HSE06 (relaxed in HSE06) predicts that O_i in a-InGaZnO4 (quench rate 3 K/ps) (at a site where it rests at charge 0 as a peroxide ion, with O bonded to Zn at 2.08 Å, Ga at 2.20 Å, Zn at 2.21 Å, and O bonded to Ga at 1.93 Å, In at 2.20 Å) (remark: a learned potential made the glass; not checked against measurements, and a related check on crystals missed; one site in one model) has a (0/1-) level's depth below the conduction band minimum of 0.77 eV, a (1-/2-) level's depth below the conduction band minimum of 0.72 eV, a (0/2-) level relative to the valence band maximum of 1.82 eV, a (0/1-) level relative to the valence band maximum of 1.80 eV and a (1-/2-) level relative to the valence band maximum of 1.85 eV.